{"formula": "WC2", "sg": "R-3m, #166", "case": "on the lattice of WB2", "xc": "r2SCAN meta-GGA", "calculated band gap [eV]": 0.0}
{"formula": "YPdAl5", "sg": "P4/mmm, #123", "case": "-0.5% uniaxial strain along [100]", "xc": "HISS+SOC", "calculated band gap [eV]": 0.0}
{"formula": "Ru8Cu", "sg": "I4/mmm, #139", "xc": "r2SCAN meta-GGA", "calculated band gap [eV]": 0.0}
{"formula": "CsLaCdSe3", "sg": "Cmcm, #63", "xc": "vdW-DF2", "calculated band gap [eV]": 2.1}
{"formula": "LuHI2", "sg": "P63/mmc", "xc": "vdW-DF-cx", "calculated band gap [eV]": 2.8}
{"formula": "Co4PtFe", "sg": "Pmm2, #25", "xc": "LAK", "calculated band gap [eV]": 0.0}
{"formula": "Hf2Ti2SnS10", "sg": "C2/m, #12", "case": "at 4 GPa", "xc": "HSE06+D3(BJ)", "calculated band gap [eV]": 0.8}
{"formula": "ReRu3", "sg": "P63/mmc, #194", "xc": "PBEsol+DMFT", "calculated band gap [eV]": 0.0}
{"formula": "Ga4As3Bi", "sg": "P-43m, #215", "case": "+1.5% shear strain between [001] and [110]", "xc": "HSE06 hybrid DFT", "calculated band gap [eV]": 0.3}
{"formula": "AlSiSb", "sg": "P3m1, #156", "case": "+1.5% biaxial strain in the (11-20) plane", "xc": "M06-2X", "calculated band gap [eV]": 2.4}
{"formula": "BaCaGeS4", "sg": "P21/m, #11", "case": "-2% uniaxial strain along [100]", "xc": "HSE06 hybrid DFT", "calculated band gap [eV]": 3.6}
{"formula": "ordered In0.5Ga0.5Te0.5S0.5", "sg": "Pm, #6", "case": "Pm order with 100% unlike pairs", "xc": "GW (G0W0@PBEsol)", "calculated band gap [eV]": 0.9}